Simulation summary

rubidium gallium iodide RbGaI2 (space group No. 166) by r2SCAN+rVV10 shifted to the HSE06 gap -> refractive index at 589 nm (across c) 2.20, refractive index at 589 nm (along c) 2.14